First-principles data

- orthorhombic FeTeSe (Pmn21), uniaxial strain ε = +0.75% along [010]: PBEsol longest Fe bond length in the first coordination shell 2.482 Å, strain averaged over the two transverse directions -0.178 %
- orthorhombic iron orthotantalate (F222), uniaxial strain ε = +1.6% along [100]: PBEsol longest Fe bond length in the first coordination shell 2.107 Å, strain averaged over the two transverse directions -0.574 %
- monoclinic Mn3Fe3Ga2 (C2/m), (010) plane strained biaxially by +1.6%: PBEsol longest Fe bond length in the first coordination shell 2.603 Å, strain perpendicular to the (010) plane -2.639 %
- oP10-iron tetraboride, (100) plane strained biaxially by -0.8%: PBEsol longest Fe bond length in the first coordination shell 2.237 Å, strain perpendicular to the (100) plane 0.664 %
- orthorhombic MnFeCo2Ni4 (Pmm2), uniaxial strain ε = +2.4% along [001]: PBEsol longest Fe bond length in the first coordination shell 2.484 Å, strain averaged over the two transverse directions -0.815 %
- monoclinic CrFeCl4 (Cm), (001) plane strained biaxially by +2.4%: rev-vdW-DF2 longest Fe bond length in the first coordination shell 2.531 Å, strain perpendicular to the (001) plane -1.780 %
- Mn2Fe3Co3 (Pmm2), +3.6% uniaxial strain along [100]: PBEsol (remark: doubtful) longest Fe bond length in the first coordination shell 2.520 Å, strain averaged over the two transverse directions -0.731 %
- orthorhombic Cs2MnFeS4 (Imm2), (001) plane strained biaxially by -2%: PBE (remark: not the ground state) longest Fe bond length in the first coordination shell 2.215 Å, strain perpendicular to the (001) plane 0.482 %
- orthorhombic MnFe2Pd2Ni7 (Pmm2), uniaxial strain ε = +0.8% along [010]: PBE longest Fe bond length in the first coordination shell 2.623 Å, strain averaged over the two transverse directions -0.280 %
- orthorhombic Fe2PtNi (Cmmm), (010) plane strained biaxially by -3%: PBEsol longest Fe bond length in the first coordination shell 2.584 Å, strain perpendicular to the (010) plane 2.873 %
- orthorhombic CoFe (Cmmm), pressurized to 2 GPa: PBEsol longest Fe bond length in the first coordination shell 2.419 Å, ΔV/V -0.916 %
- BaFe2S3 (Cmcm): PBE (remark: doubtful) longest Fe bond length in the first coordination shell 2.175 Å
- orthorhombic FePtNi6 (Pmm2), (001) plane strained biaxially by +0.5%: PBEsol longest Fe bond length in the first coordination shell 2.530 Å, strain perpendicular to the (001) plane -0.459 %
- orthorhombic Fe3NiB2 (Fmm2), uniaxial strain ε = -1% along [001]: PBEsol longest Fe bond length in the first coordination shell 2.663 Å, strain averaged over the two transverse directions 0.326 %
- orthorhombic MoFe2B4 (Immm), (100) plane strained biaxially by +1.5%: PBE longest Fe bond length in the first coordination shell 2.191 Å, strain perpendicular to the (100) plane -1.041 %
- orthorhombic WFe (Cmmm), uniaxial strain ε = +1% along [001]: PBEsol longest Fe bond length in the first coordination shell 3.115 Å, strain averaged over the two transverse directions -0.260 %